r2SCAN meta-GGA gives the Ru-C pair (Ru on Cu's site and interstitial C) in CuAl2 [I4/mcm] (θ phase structure, 96-site supercell, 5.74 Å apart, sharing no host neighbours, C beside 4 Al) a relaxation volume difference ΔΩ_rel (pair minus sum of isolated defects) of 0.4 Å^3, a maximum host-atom displacement of 0.20 Å, a Ru Bader charge of -3.92 e, a shortest ruthenium-copper distance of 2.50 Å, a displacement of Ru from the ideal lattice site of 0.03 Å and a C Bader charge of -2.63 e.